According to DFT-r2SCAN, CdSiGeO5 (C2/c) has an electron band mass of 0.32 m_e.
At the DFT-r2SCAN level, CaLu2O4 (Cmcm) shows an electron band mass of 0.71 m_e.
At the DFT-PBEsol level, NaBaAgGeSe4 (I-4) shows an electron band mass of 0.21 m_e.
According to DFT (LDA), Rb2CdFCl3 (Immm) has an electron band mass of 0.45 m_e.
At the DFT-PBEsol level, KLiCdS2 (I-4m2) shows an electron band mass of 0.24 m_e.
According to DFT-HSE06, Ga5As4Sb (Cm) has an electron band mass of 0.05 m_e.
According to HISS, In4BNP4 (R3m) has an electron band mass of 0.13 m_e.
According to DFT-r2SCAN, Sc2Bi3Sb3S12 (R3) has an electron band mass of 0.72 m_e.